Simulation summary

Y3Sc3FeSbP [Pm]; PET-OMat-S (machine-learned potential); VRH shear modulus G 36.21 GPa; VRH-averaged elastic modulus E 91.68 GPa; highest Gamma-point phonon wavenumber of the calculated cell 239.2 cm⁻¹; enthalpy of mixing ΔH_mix from the Amm2 end members Y3Sc3FeSb2 and Y3Sc3FeP2 8.011 meV per atom; ν (Hill average) 0.266; longitudinal wave speed cL in a polycrystal 4.795 km s⁻¹